First-principles data

formula & symmetry & functional & volume [Å³ per atom] \\
\hline
ZnAlON & Pca2₁, No. 29 & HSE06 & 11 \\
Pb₅Zr₅O₁₄ & P1, No. 1 & r2SCAN+U+rVV10 & 15 \\